PET-MAD-S 1.6 (machine-learned potential) predicts that the (110) surface of HfZrO4 [I41/a] (3.6 Å film) has a γ$_{surf}$ of 1.10 J m-2.
MACE-MPA-0 (machine-learned potential) gives O$_3$TiZn [Pna2$_1$] a softest optical mode frequency at q = 0 (negative if unstable) of 78.35 cm⁻¹.
GGA-PBEsol gives HfSnO4 [Cmmm] a mean atomic volume of 12.4 Å³/atom.
GGA-PBE predicts that PtSi$_2$Ti [Pmc2$_1$] has an E$_{form}$ of -0.51 eV atom⁻¹.
GGA-PBE gives a neutral native Al interstitial ($\mathrm{Al_{i}}$) in Al (27-atom simulation cell) (remark: doubtful: the k-mesh, or the interpolation on it, may be too coarse) a N(E) within ~0.4 eV of E$_F$ of 0.463 states/eV per atom.
GGA-PBE gives O$_6$Pb$_2$SnTi [I4mm] a mean atomic volume of 14.9 Å³/atom.
revPBE+D3(BJ) gives a neutral Al monovacancy ($\mathrm{V_{Al}}$) (site 4 of 6) in Al$_6$As$_5$Sb [P3m1] (36-atom simulation cell) a total magnetic moment per cell of 0.957 Bohr magnetons and a largest local spin magnetic moment μ$_{spin}$ of 0.153 Bohr magnetons.
r²SCAN predicts that the (0001) surface plane of AlMoSi [P3$_2$12] (8.8 Å thin film) has a N(E) within ~0.2 eV of E$_F$ of 0.566 states/eV per atom.